Relaxed structures from a DFT study of these cases:
- MoCl5 adsorbed on a full inhibitor layer of (dimethylamino)trimethylsilane (bound by SiMe3(NMe2) + H* → SiC3H9* + C2H7N; 3.4 per nm²) on Si(100)-(2×1), with one OH and one H on each dimer, and every OH on the same side of the row
- the reaction Si-H* + MoCl5 → Si-Cl* + MoHCl4 at a full inhibitor layer of (dimethylamino)trimethylsilane (bound by SiMe3(NMe2) + H* → SiC3H9* + C2H7N; 3.4 per nm²) on Si(100)-(2×1), with one OH and one H on each dimer, and every OH on the same side of the row
- the reaction O-[C3H9Si]* + MoCl5 → O-MoCl4* + [C3H9Si]Cl at a full inhibitor layer of (dimethylamino)trimethylsilane (bound by SiMe3(NMe2) + H* → SiC3H9* + C2H7N; 3.4 per nm²) on Si(100)-(2×1), with one OH and one H on each dimer, and every OH on the same side of the row
- MoCl5 adsorbed on a full inhibitor layer of (dimethylamino)trimethylsilane (bound by SiMe3(NMe2) + H* → SiC3H9* + C2H7N; 3.4 per nm²), less one molecule per cell, on Si(100)-(2×1), with one OH and one H on each dimer, and every OH on the same side of the row
- the reaction O-H* + MoCl5 → O-MoCl4* + HCl at a full inhibitor layer of (dimethylamino)trimethylsilane (bound by SiMe3(NMe2) + H* → SiC3H9* + C2H7N; 3.4 per nm²), less one molecule per cell, on Si(100)-(2×1), with one OH and one H on each dimer, and every OH on the same side of the row
- the reaction Si-H* + MoCl5 → Si-Cl* + MoHCl4 at a full inhibitor layer of (dimethylamino)trimethylsilane (bound by SiMe3(NMe2) + H* → SiC3H9* + C2H7N; 3.4 per nm²), less one molecule per cell, on Si(100)-(2×1), with one OH and one H on each dimer, and every OH on the same side of the row
- the reaction O-[C3H9Si]* + MoCl5 → O-MoCl4* + [C3H9Si]Cl at a full inhibitor layer of (dimethylamino)trimethylsilane (bound by SiMe3(NMe2) + H* → SiC3H9* + C2H7N; 3.4 per nm²), less one molecule per cell, on Si(100)-(2×1), with one OH and one H on each dimer, and every OH on the same side of the row

They can include metastable forms and reference structures, such as a clean host or a free molecule. Learned potentials proposed many of the starting structures, and made any amorphous part.

A slab (C9Cl5H48MoO4Si59, net moment 1 μB), relaxed in r2SCAN+rVV10 with the first 32 atoms held:
126
Lattice="10.8715 0 0 0 10.8715 0 0 0 30" pbc="T T F"
H 0.806 0.806 6.005
H 6.239 0.804 6
H 1.912 1.912 6.005
H 7.35 1.914 6
H 3.524 3.524 6.005
H 8.957 3.522 6
H 4.63 4.63 6.005
H 10.068 4.632 6
H 0.804 6.239 6
H 6.242 6.242 6.005
H 7.348 7.348 6.005
H 1.914 7.35 6
H 3.522 8.957 6
H 8.959 8.959 6.005
H 4.632 10.068 6
H 10.066 10.066 6.005
Si 0 0 6.928
Si 5.436 0 6.928
Si 2.718 2.718 6.928
Si 8.154 2.718 6.928
Si 0 5.436 6.928
Si 5.436 5.436 6.928
Si 2.718 8.154 6.928
Si 8.154 8.154 6.928
Si 4.077 1.359 8.287
Si 9.513 1.359 8.287
Si 1.359 4.077 8.287
Si 6.795 4.077 8.287
Si 4.077 6.795 8.287
Si 9.513 6.795 8.287
Si 1.359 9.513 8.287
Si 6.795 9.513 8.287
Si 8.122 0.03 9.636
Si 5.448 2.702 9.649
Si 10.856 2.738 9.636
Si 2.697 5.455 9.643
Si 0.023 8.128 9.64
Si 5.416 8.172 9.635
Si 8.18 5.411 9.654
Si 2.743 10.852 9.655
Si 1.357 1.372 10.932
Si 4.068 4.082 10.941
Si 6.79 6.802 10.923
Si 9.503 9.516 10.894
Si 6.786 1.363 11.077
Si 9.531 4.062 11.079
Si 1.363 6.785 11.076
Si 4.093 9.501 11.077
Si 8.15 8.172 12.226
Si 10.855 10.867 12.213
Si 2.712 2.729 12.282
Si 5.436 5.44 12.257
Si 8.172 2.697 12.468
Si 0.022 5.418 12.483
Si 2.732 8.136 12.466
Si 5.455 10.852 12.481
Si 9.567 1.248 13.728
Si 3.994 1.377 13.724
Si 6.777 4.158 13.705
Si 9.443 6.858 13.664
Si 1.295 9.578 13.657
Si 1.409 3.995 13.813
Si 4.167 6.748 13.766
Si 6.897 9.454 13.754
Si 2.168 0.484 14.916
Si 5.001 3.161 14.855
Si 3.34 4.853 14.929
Si 7.662 5.976 14.914
Si 10.42 8.606 14.863
Si 0.459 2.162 14.981
Si 5.972 7.672 14.988
Si 8.718 10.312 15.026
H 4.925 10.812 15.891
H 8.109 3.223 15.978
H 10.512 5.467 16.106
H 0.005 8.154 16.204
H 2.627 8.485 16.194
H 2.461 0.067 16.304
H 5.244 2.972 16.342
H 8.054 5.674 16.308
O 10.855 2.409 16.512
O 5.67 8.054 16.537
O 3.354 5.001 16.623
O 8.415 10.627 16.601
C 5.053 10.725 16.975
C 8.244 3.122 17.059
C 10.653 5.158 17.145
H 6.09 0.111 17.194
C 2.952 8.401 17.234
H 7.98 2.095 17.315
H 4.407 0.592 17.45
H 0.853 5.192 17.365
Si 10.018 3.445 17.505
H 2.873 7.351 17.529
Si 4.695 8.983 17.518
H 7.542 3.793 17.553
H 9.281 7.737 17.618
H 0.416 9.784 17.598
H 10.164 5.897 17.782
H 2.255 8.968 17.853
Cl 2.496 2.481 17.955
H 7.582 8.01 17.977
H 0.143 0.585 18.058
Si 8.914 10.116 18.119
Mo 4.045 4.248 18.15
Cl 5.832 5.688 18.326
C 8.596 8.288 18.263
C 10.738 10.428 18.285
Cl 5.382 2.68 19.142
H 6.878 0.046 19.314
C 10.306 3.109 19.312
H 8.765 7.948 19.288
C 5.079 8.771 19.324
H 0.21 10.199 19.297
C 7.955 0.183 19.405
H 8.156 1.254 19.387
H 6.142 8.692 19.546
H 10.3 2.052 19.578
H 0.381 3.533 19.651
H 4.586 7.886 19.731
Cl 2.902 5.222 19.814
H 2.539 1.322 19.853
H 9.502 3.594 19.876
H 4.688 9.643 19.858
H 8.248 10.686 20.392
Cl 2.542 0.58 20.917

A slab (C9Cl4H47MoO4Si59, net moment 1 μB), relaxed in r2SCAN+rVV10 with the first 32 atoms held:
124
Lattice="10.8715 0 0 0 10.8715 0 0 0 30" pbc="T T F"
H 0.806 0.806 6.005
H 6.239 0.804 6
H 1.912 1.912 6.005
H 7.35 1.914 6
H 3.524 3.524 6.005
H 8.957 3.522 6
H 4.63 4.63 6.005
H 10.068 4.632 6
H 0.804 6.239 6
H 6.242 6.242 6.005
H 7.348 7.348 6.005
H 1.914 7.35 6
H 3.522 8.957 6
H 8.959 8.959 6.005
H 4.632 10.068 6
H 10.066 10.066 6.005
Si 0 0 6.928
Si 5.436 0 6.928
Si 2.718 2.718 6.928
Si 8.154 2.718 6.928
Si 0 5.436 6.928
Si 5.436 5.436 6.928
Si 2.718 8.154 6.928
Si 8.154 8.154 6.928
Si 4.077 1.359 8.287
Si 9.513 1.359 8.287
Si 1.359 4.077 8.287
Si 6.795 4.077 8.287
Si 4.077 6.795 8.287
Si 9.513 6.795 8.287
Si 1.359 9.513 8.287
Si 6.795 9.513 8.287
Si 8.123 0.031 9.635
Si 5.45 2.704 9.649
Si 10.854 2.738 9.635
Si 2.697 5.456 9.642
Si 0.025 8.129 9.641
Si 5.416 8.171 9.635
Si 8.177 5.411 9.654
Si 2.743 10.849 9.654
Si 1.354 1.368 10.928
Si 4.069 4.085 10.941
Si 6.786 6.799 10.928
Si 9.506 9.519 10.895
Si 6.789 1.365 11.077
Si 9.528 4.061 11.078
Si 1.366 6.788 11.077
Si 4.092 9.497 11.078
Si 10.854 0 12.22
Si 8.154 8.171 12.22
Si 2.712 2.724 12.268
Si 5.43 5.442 12.269
Si 8.173 2.698 12.474
Si 0.021 5.419 12.476
Si 2.735 8.133 12.476
Si 5.456 10.852 12.474
Si 9.569 1.253 13.742
Si 3.995 1.378 13.711
Si 6.775 4.158 13.711
Si 9.445 6.858 13.661
Si 6.901 9.456 13.742
Si 1.296 9.581 13.661
Si 1.408 3.99 13.792
Si 4.163 6.746 13.792
Si 2.175 0.489 14.913
Si 4.996 3.157 14.854
Si 3.32 4.833 14.928
Si 7.665 5.979 14.914
Si 10.419 8.606 14.863
Si 0.473 2.17 14.985
Si 5.984 7.681 14.985
Si 8.716 10.31 15.024
H 8.163 3.205 15.904
H 4.948 10.863 15.902
H 10.552 5.475 16.088
H 2.679 8.476 16.086
H 10.87 8.156 16.207
H 2.47 0.092 16.307
H 5.211 2.942 16.34
H 8.062 5.683 16.307
O 0.046 2.438 16.53
O 5.715 8.109 16.529
O 3.251 4.899 16.627
O 8.41 10.617 16.603
C 8.269 3.112 16.989
C 5.041 10.757 16.987
C 10.643 5.184 17.137
C 2.971 8.38 17.136
H 6.071 0.143 17.241
H 8.011 2.083 17.245
H 0.827 5.244 17.415
H 2.917 7.322 17.406
H 4.378 0.612 17.457
Si 10.024 3.463 17.486
H 7.544 3.775 17.46
Si 4.69 9.002 17.485
H 9.209 7.736 17.571
H 0.419 9.835 17.557
H 10.103 5.92 17.735
H 2.231 8.911 17.737
H 0.135 0.602 18.117
H 7.557 8.018 18.093
Si 8.913 10.113 18.119
Cl 2.481 2.406 18.2
Mo 3.968 4.185 18.159
Cl 5.745 5.674 18.194
C 8.594 8.288 18.283
C 10.738 10.432 18.284
Cl 5.443 2.713 19.129
H 6.887 0.029 19.341
H 8.136 1.267 19.35
C 10.254 3.147 19.305
H 8.861 7.94 19.285
C 5.008 8.774 19.304
H 0.218 10.143 19.279
C 7.962 0.192 19.404
H 10.275 2.092 19.575
H 6.064 8.76 19.571
H 0.3 3.605 19.676
H 4.557 7.854 19.676
H 9.41 3.605 19.833
Cl 2.9 5.256 19.822
H 4.547 9.616 19.832
H 8.286 10.73 20.394

A slab (C9H48O4Si59), relaxed in r2SCAN+rVV10 with the first 32 atoms held:
120
Lattice="10.8715 0 0 0 10.8715 0 0 0 27.5" pbc="T T F"
H 0.806 0.806 6.005
H 6.239 0.804 6
H 1.912 1.912 6.005
H 7.35 1.914 6
H 3.524 3.524 6.005
H 8.957 3.522 6
H 4.63 4.63 6.005
H 10.068 4.632 6
H 0.804 6.239 6
H 6.242 6.242 6.005
H 7.348 7.348 6.005
H 1.914 7.35 6
H 3.522 8.957 6
H 8.959 8.959 6.005
H 4.632 10.068 6
H 10.066 10.066 6.005
Si 0 0 6.928
Si 5.436 0 6.928
Si 2.718 2.718 6.928
Si 8.154 2.718 6.928
Si 0 5.436 6.928
Si 5.436 5.436 6.928
Si 2.718 8.154 6.928
Si 8.154 8.154 6.928
Si 4.077 1.359 8.287
Si 9.513 1.359 8.287
Si 1.359 4.077 8.287
Si 6.795 4.077 8.287
Si 4.077 6.795 8.287
Si 9.513 6.795 8.287
Si 1.359 9.513 8.287
Si 6.795 9.513 8.287
Si 8.129 0.026 9.642
Si 5.463 2.695 9.646
Si 10.85 2.737 9.636
Si 2.697 5.459 9.639
Si 0.016 8.142 9.647
Si 5.416 8.173 9.639
Si 2.742 10.842 9.648
Si 8.17 5.414 9.652
Si 1.35 1.353 10.916
Si 4.082 4.083 10.916
Si 6.785 6.801 10.933
Si 9.505 9.528 10.932
Si 6.801 1.356 11.088
Si 9.51 4.058 11.074
Si 1.363 6.8 11.067
Si 4.094 9.506 11.082
Si 2.734 2.698 12.212
Si 8.146 8.165 12.248
Si 10.858 0.02 12.262
Si 5.427 5.439 12.257
Si 0.008 5.422 12.439
Si 8.169 2.697 12.497
Si 2.736 8.141 12.471
Si 5.46 10.855 12.489
Si 4.019 1.417 13.706
Si 1.443 4 13.67
Si 6.735 4.139 13.715
Si 9.452 6.842 13.678
Si 1.309 9.584 13.688
Si 9.582 1.285 13.811
Si 4.141 6.724 13.77
Si 6.883 9.445 13.782
Si 2.203 0.517 14.902
Si 4.95 3.201 14.916
Si 3.227 4.88 14.931
Si 7.654 5.95 14.901
Si 10.422 8.601 14.873
Si 0.55 2.244 14.959
Si 5.957 7.631 14.982
Si 8.715 10.304 15.031
H 8.299 3.34 16.111
H 10.859 8.154 16.224
H 2.62 8.555 16.245
H 4.833 10.825 16.194
H 2.499 0.2 16.324
H 5.293 2.843 16.326
H 7.989 5.653 16.319
O 0.38 2.685 16.543
O 2.78 5.178 16.507
H 10.538 5.674 16.498
O 5.658 7.907 16.569
O 8.399 10.6 16.622
H 2.148 4.533 16.844
C 8.492 3.037 17.144
H 8.295 1.967 17.2
C 5.063 10.593 17.238
C 2.929 8.355 17.274
H 6.117 10.827 17.384
C 10.553 5.285 17.518
H 2.766 7.293 17.462
Si 10.241 3.455 17.611
Si 4.701 8.8 17.584
H 0.422 9.73 17.619
H 9.337 7.749 17.731
H 7.761 3.556 17.769
H 4.467 0.399 17.854
H 0.175 0.575 17.893
H 2.274 8.931 17.93
H 0.631 5.578 17.973
H 7.623 8.01 18.024
H 9.763 5.794 18.073
Si 8.931 10.128 18.127
C 10.762 10.452 18.239
C 8.624 8.307 18.337
H 8.108 1.292 19.335
C 10.686 2.93 19.344
C 5.109 8.327 19.34
H 0.253 10.334 19.264
C 8.002 0.212 19.434
H 8.765 8.003 19.378
H 6.937 10.852 19.439
H 0.893 3.023 19.497
H 5.018 7.245 19.468
H 10.399 1.911 19.594
H 6.11 8.621 19.654
H 4.392 8.799 20.019
H 10.198 3.6 20.057
H 8.401 10.802 20.414

A slab (C9Cl5H48MoO4Si59, net moment 1 μB), relaxed in r2SCAN+rVV10 with the first 32 atoms held:
126
Lattice="10.8715 0 0 0 10.8715 0 0 0 30" pbc="T T F"
H 0.806 0.806 6.005
H 6.239 0.804 6
H 1.912 1.912 6.005
H 7.35 1.914 6
H 3.524 3.524 6.005
H 8.957 3.522 6
H 4.63 4.63 6.005
H 10.068 4.632 6
H 0.804 6.239 6
H 6.242 6.242 6.005
H 7.348 7.348 6.005
H 1.914 7.35 6
H 3.522 8.957 6
H 8.959 8.959 6.005
H 4.632 10.068 6
H 10.066 10.066 6.005
Si 0 0 6.928
Si 5.436 0 6.928
Si 2.718 2.718 6.928
Si 8.154 2.718 6.928
Si 0 5.436 6.928
Si 5.436 5.436 6.928
Si 2.718 8.154 6.928
Si 8.154 8.154 6.928
Si 4.077 1.359 8.287
Si 9.513 1.359 8.287
Si 1.359 4.077 8.287
Si 6.795 4.077 8.287
Si 4.077 6.795 8.287
Si 9.513 6.795 8.287
Si 1.359 9.513 8.287
Si 6.795 9.513 8.287
Si 8.13 0.024 9.645
Si 5.464 2.692 9.648
Si 10.851 2.737 9.64
Si 8.173 5.412 9.647
Si 2.696 5.458 9.639
Si 0.012 8.142 9.648
Si 5.417 8.174 9.64
Si 2.741 10.851 9.647
Si 1.353 1.358 10.926
Si 4.081 4.078 10.914
Si 6.794 6.799 10.926
Si 9.501 9.524 10.938
Si 6.804 1.355 11.092
Si 9.504 4.056 11.074
Si 1.356 6.796 11.064
Si 4.096 9.519 11.073
Si 2.728 2.716 12.232
Si 5.436 5.432 12.243
Si 10.857 0.018 12.263
Si 8.136 8.164 12.26
Si 10.866 5.421 12.443
Si 2.731 8.156 12.443
Si 8.175 2.689 12.508
Si 5.469 10.853 12.496
Si 4.02 1.407 13.712
Si 1.414 4.005 13.692
Si 6.748 4.145 13.724
Si 4.145 6.747 13.708
Si 9.443 6.84 13.687
Si 1.31 9.577 13.682
Si 9.59 1.276 13.818
Si 6.873 9.435 13.805
Si 2.218 0.494 14.905
Si 4.893 3.263 14.862
Si 3.201 4.955 14.887
Si 7.649 5.952 14.924
Si 10.426 8.596 14.878
Si 0.569 2.215 14.978
Si 5.931 7.61 14.996
Si 8.716 10.296 15.04
H 8.425 3.293 15.97
H 10.865 8.154 16.229
H 4.88 10.749 16.215
H 2.532 0.169 16.32
H 7.978 5.642 16.34
H 10.596 5.591 16.343
H 2.551 8.531 16.32
O 2.899 5.348 16.459
O 0.422 2.59 16.565
O 5.579 7.813 16.58
O 8.397 10.579 16.624
Cl 5.155 2.945 16.933
C 8.564 3.023 17.022
H 8.365 1.955 17.104
H 3.02 4.663 17.128
C 5.078 10.506 17.263
C 10.638 5.26 17.384
C 2.867 8.379 17.356
H 6.126 10.738 17.444
Si 10.284 3.449 17.57
H 7.807 3.56 17.592
H 2.631 7.348 17.622
Si 4.666 8.734 17.617
H 0.425 9.827 17.579
H 0.748 5.53 17.774
H 9.417 7.738 17.792
H 4.47 0.314 17.865
H 9.883 5.816 17.942
H 0.135 0.638 17.993
H 7.681 7.977 17.958
H 2.275 9.047 17.985
Si 8.932 10.119 18.137
C 8.654 8.293 18.337
C 10.751 10.485 18.257
H 5.156 5.312 18.678
H 7.871 1.249 19.199
C 10.624 2.957 19.334
H 0.248 10.292 19.269
C 7.96 0.185 19.421
H 8.721 7.997 19.388
C 5.078 8.282 19.379
H 0.826 2.833 19.497
H 6.952 10.653 19.536
H 10.129 2.034 19.632
Cl 2.945 4.774 19.628
H 6.137 8.097 19.561
H 4.515 7.393 19.675
Cl 7.344 5.124 19.798
H 10.281 3.75 20.004
Mo 5.172 4.522 20.146
H 4.759 9.085 20.051
H 8.46 0.089 20.389
Cl 5.288 2.316 20.381
Cl 4.98 5.552 22.126

A slab (C9ClH47O4Si59), relaxed in r2SCAN+rVV10 with the first 32 atoms held:
120
Lattice="10.8715 0 0 0 10.8715 0 0 0 30" pbc="T T F"
H 0.806 0.806 6.005
H 6.239 0.804 6
H 1.912 1.912 6.005
H 7.35 1.914 6
H 3.524 3.524 6.005
H 8.957 3.522 6
H 4.63 4.63 6.005
H 10.068 4.632 6
H 0.804 6.239 6
H 6.242 6.242 6.005
H 7.348 7.348 6.005
H 1.914 7.35 6
H 3.522 8.957 6
H 8.959 8.959 6.005
H 4.632 10.068 6
H 10.066 10.066 6.005
Si 0 0 6.928
Si 5.436 0 6.928
Si 2.718 2.718 6.928
Si 8.154 2.718 6.928
Si 0 5.436 6.928
Si 5.436 5.436 6.928
Si 2.718 8.154 6.928
Si 8.154 8.154 6.928
Si 4.077 1.359 8.287
Si 9.513 1.359 8.287
Si 1.359 4.077 8.287
Si 6.795 4.077 8.287
Si 4.077 6.795 8.287
Si 9.513 6.795 8.287
Si 1.359 9.513 8.287
Si 6.795 9.513 8.287
Si 8.13 0.024 9.642
Si 5.462 2.692 9.647
Si 10.852 2.737 9.638
Si 8.174 5.413 9.65
Si 2.696 5.458 9.639
Si 0.013 8.141 9.648
Si 5.416 8.173 9.638
Si 2.74 10.85 9.65
Si 1.352 1.36 10.928
Si 4.078 4.077 10.917
Si 6.793 6.802 10.929
Si 9.501 9.525 10.935
Si 6.802 1.354 11.087
Si 9.513 4.06 11.074
Si 1.357 6.797 11.065
Si 4.094 9.512 11.073
Si 2.723 2.72 12.238
Si 5.434 5.432 12.241
Si 10.855 0.017 12.262
Si 8.138 8.17 12.259
Si 0.002 5.425 12.45
Si 8.179 2.688 12.491
Si 2.729 8.151 12.45
Si 5.467 10.847 12.488
Si 4.015 1.395 13.703
Si 1.418 4.011 13.715
Si 6.76 4.141 13.706
Si 4.142 6.738 13.719
Si 9.446 6.848 13.685
Si 1.305 9.579 13.686
Si 9.584 1.279 13.811
Si 6.875 9.443 13.806
Si 4.92 3.233 14.838
Si 2.207 0.501 14.908
Si 3.23 4.923 14.903
Si 7.651 5.952 14.909
Si 10.415 8.61 14.883
Si 0.55 2.22 14.978
Si 5.934 7.611 14.978
Si 8.706 10.316 15.049
H 10.86 8.164 16.23
H 2.518 0.172 16.324
H 8.32 3.363 16.268
H 7.981 5.645 16.326
H 10.54 5.605 16.312
H 2.558 8.503 16.3
H 4.79 10.729 16.341
O 2.97 5.178 16.522
O 0.362 2.575 16.563
O 5.584 7.81 16.562
O 8.387 10.624 16.635
Cl 5.224 2.92 16.902
H 3.519 4.61 17.08
C 8.576 3.117 17.302
C 10.734 5.296 17.343
C 2.854 8.284 17.33
H 8.355 2.059 17.429
C 5.024 10.447 17.371
H 2.625 7.236 17.52
H 6.079 10.674 17.519
Si 10.36 3.503 17.623
H 0.906 5.522 17.56
H 9.27 7.732 17.643
Si 4.644 8.652 17.636
H 0.421 9.788 17.607
H 7.896 3.689 17.937
H 4.437 0.232 18.017
H 0.122 0.605 17.983
H 10.102 5.906 17.992
H 7.574 8.022 17.997
H 2.236 8.901 17.985
Si 8.914 10.114 18.133
C 8.591 8.289 18.288
C 10.738 10.456 18.267
H 8.753 7.946 19.315
H 0.225 10.285 19.286
H 8.107 1.241 19.414
C 0.013 3.057 19.355
H 1.102 3.07 19.442
H 5.039 6.984 19.41
C 5.081 8.075 19.354
C 8 0.158 19.479
H 6.934 10.799 19.501
H 10.533 2.076 19.675
H 6.074 8.39 19.678
H 10.49 3.798 20.057
H 4.355 8.469 20.071
H 8.421 10.717 20.44

A slab (C9H48O4Si59), relaxed in r2SCAN+rVV10 with the first 32 atoms held:
120
Lattice="10.8715 0 0 0 10.8715 0 0 0 27.5" pbc="T T F"
H 0.806 0.806 6.005
H 6.239 0.804 6
H 1.912 1.912 6.005
H 7.35 1.914 6
H 3.524 3.524 6.005
H 8.957 3.522 6
H 4.63 4.63 6.005
H 10.068 4.632 6
H 0.804 6.239 6
H 6.242 6.242 6.005
H 7.348 7.348 6.005
H 1.914 7.35 6
H 3.522 8.957 6
H 8.959 8.959 6.005
H 4.632 10.068 6
H 10.066 10.066 6.005
Si 0 0 6.928
Si 5.436 0 6.928
Si 2.718 2.718 6.928
Si 8.154 2.718 6.928
Si 0 5.436 6.928
Si 5.436 5.436 6.928
Si 2.718 8.154 6.928
Si 8.154 8.154 6.928
Si 4.077 1.359 8.287
Si 9.513 1.359 8.287
Si 1.359 4.077 8.287
Si 6.795 4.077 8.287
Si 4.077 6.795 8.287
Si 9.513 6.795 8.287
Si 1.359 9.513 8.287
Si 6.795 9.513 8.287
Si 8.133 0.026 9.649
Si 5.469 2.697 9.642
Si 10.847 2.74 9.637
Si 8.166 5.415 9.649
Si 2.692 5.464 9.643
Si 5.416 8.171 9.642
Si 2.743 10.833 9.64
Si 0.015 8.147 9.65
Si 1.347 1.338 10.898
Si 4.091 4.088 10.907
Si 6.787 6.797 10.94
Si 9.51 9.529 10.949
Si 6.807 1.367 11.088
Si 9.505 4.071 11.072
Si 1.353 6.807 11.075
Si 4.083 9.497 11.08
Si 2.747 2.676 12.166
Si 0 0.024 12.278
Si 5.424 5.44 12.268
Si 8.155 8.152 12.261
Si 8.174 2.718 12.504
Si 10.859 5.438 12.45
Si 2.724 8.141 12.488
Si 5.456 10.855 12.462
Si 1.446 3.975 13.591
Si 4.023 1.409 13.677
Si 6.74 4.158 13.733
Si 9.443 6.854 13.741
Si 6.873 9.454 13.749
Si 1.31 9.587 13.725
Si 9.593 1.309 13.812
Si 4.125 6.715 13.782
Si 2.242 0.516 14.923
Si 0.58 2.262 14.948
Si 4.953 3.181 14.894
Si 3.201 4.83 14.89
Si 7.605 5.989 14.947
Si 10.397 8.649 14.923
Si 5.897 7.709 14.995
Si 8.684 10.34 14.998
H 2.628 0.201 16.333
H 5.277 2.797 16.303
H 2.48 7.488 16.267
H 10.78 8.306 16.323
O 2.636 5.01 16.444
H 7.932 5.649 16.359
H 10.417 5.74 16.446
O 0.456 2.837 16.491
O 5.49 8.183 16.521
H 8.237 3.48 16.626
H 1.978 4.33 16.646
O 8.333 10.677 16.558
H 5.183 5.219 17.087
C 2.76 7.884 17.243
H 2.609 8.967 17.227
H 8.597 1.955 17.409
C 8.679 3.033 17.521
C 10.549 5.425 17.484
Si 10.444 3.579 17.686
Si 4.525 7.556 17.731
H 7.534 7.855 17.681
H 0.631 5.826 17.83
C 5.068 5.793 18.007
H 2.065 7.463 17.973
H 9.264 8.029 18.007
H 9.751 5.894 18.066
Si 8.206 10.224 18.143
H 5.793 10.713 18.13
C 8.268 8.37 18.3
H 8.071 3.349 18.373
H 6.039 5.803 18.513
H 10.58 10.857 18.467
H 6.736 1.243 18.628
H 4.358 5.25 18.634
C 6.641 0.161 18.737
C 9.68 -0.001 19.089
C 0.425 3.148 19.287
H 1.388 3.667 19.32
H 8.116 8.069 19.341
H 9.531 1.018 19.445
H 0.618 2.082 19.398
C 4.758 8.421 19.365
H 4.37 9.439 19.372
H 5.792 8.439 19.707
H 6.42 10.815 19.783
H 9.875 10.24 19.961
H 4.181 7.846 20.099
H 10.718 3.483 20.152

A slab (C9Cl5H48MoO4Si59, net moment 1 μB), relaxed in r2SCAN+rVV10 with the first 32 atoms held:
126
Lattice="10.8715 0 0 0 10.8715 0 0 0 30" pbc="T T F"
H 0.806 0.806 6.005
H 6.239 0.804 6
H 1.912 1.912 6.005
H 7.35 1.914 6
H 3.524 3.524 6.005
H 8.957 3.522 6
H 4.63 4.63 6.005
H 10.068 4.632 6
H 0.804 6.239 6
H 6.242 6.242 6.005
H 7.348 7.348 6.005
H 1.914 7.35 6
H 3.522 8.957 6
H 8.959 8.959 6.005
H 4.632 10.068 6
H 10.066 10.066 6.005
Si 0 0 6.928
Si 5.436 0 6.928
Si 2.718 2.718 6.928
Si 8.154 2.718 6.928
Si 0 5.436 6.928
Si 5.436 5.436 6.928
Si 2.718 8.154 6.928
Si 8.154 8.154 6.928
Si 4.077 1.359 8.287
Si 9.513 1.359 8.287
Si 1.359 4.077 8.287
Si 6.795 4.077 8.287
Si 4.077 6.795 8.287
Si 9.513 6.795 8.287
Si 1.359 9.513 8.287
Si 6.795 9.513 8.287
Si 8.137 0.021 9.647
Si 10.843 2.74 9.642
Si 8.171 5.413 9.642
Si 2.697 5.456 9.64
Si 5.413 8.18 9.641
Si 2.738 10.85 9.641
Si 5.465 2.692 9.652
Si 0.019 8.137 9.653
Si 1.344 1.351 10.913
Si 4.079 4.083 10.92
Si 6.796 6.803 10.914
Si 9.509 9.521 10.943
Si 6.814 1.353 11.091
Si 9.495 4.063 11.077
Si 1.364 6.787 11.074
Si 4.086 9.524 11.075
Si 2.717 2.698 12.216
Si 5.445 5.445 12.235
Si 0.002 0.011 12.275
Si 8.152 8.148 12.253
Si 8.166 2.702 12.522
Si 10.858 5.417 12.458
Si 2.733 8.154 12.459
Si 5.464 10.863 12.49
Si 4.024 1.436 13.699
Si 1.411 3.981 13.681
Si 6.713 4.154 13.728
Si 4.167 6.752 13.712
Si 9.451 6.846 13.712
Si 1.312 9.565 13.712
Si 9.594 1.274 13.812
Si 6.875 9.425 13.763
Si 2.29 0.449 14.923
Si 4.865 3.278 14.906
Si 3.156 4.988 14.887
Si 7.676 5.92 14.945
Si 10.417 8.608 14.932
Si 0.602 2.167 15.028
Si 5.966 7.621 15.022
Si 8.697 10.291 15.029
H 7.51 2.517 15.836
H 5.357 0.45 16.234
H 2.729 0.057 16.292
H 5.194 2.934 16.309
H 8.077 5.549 16.334
O 2.66 5.589 16.345
H 10.811 8.202 16.307
O 0.331 2.62 16.577
O 5.616 7.995 16.565
O 8.303 10.546 16.59
C 7.837 2.444 16.878
H 8.904 2.66 16.904
H 2.419 4.947 17.024
C 5.639 0.363 17.287
H 5.03 5.091 17.291
H 7.319 3.231 17.433
Si 7.441 0.748 17.525
H 2.754 7.757 17.473
H 5.409 10.217 17.594
H 5.003 1.046 17.856
Cl 0.271 0.025 17.989
Cl 2.904 2.915 18.11
Si 5.129 7.469 18.07
C 5.356 5.622 18.186
C 3.386 8.062 18.309
Mo 0.798 2.166 18.431
H 6.411 5.387 18.356
H 0.49 7.634 18.364
H 3.357 9.152 18.389
H 10.048 6.462 18.508
H 9.729 8.192 18.727
C 10.451 7.391 18.915
H 4.788 5.223 19.031
Cl 10.151 3.672 19.123
H 7.298 8.074 19.091
H 2.96 7.644 19.225
C 7.934 0.532 19.308
C 6.248 8.206 19.364
H 6.068 9.265 19.547
H 8.154 10.359 19.532
H 8.807 1.123 19.584
H 7.113 0.843 19.961
H 6.084 7.677 20.308
Cl 1.287 1.623 20.633
Si 10.833 7.27 20.731
H 1.417 9.264 20.818
Cl 1.531 5.901 20.939
H 9.094 5.622 21.341
H 10.639 9.658 21.283
C 0.554 8.904 21.38
H 8.533 7.281 21.597
C 9.391 6.61 21.699
H 0.835 8.843 22.433
H 9.63 6.526 22.76
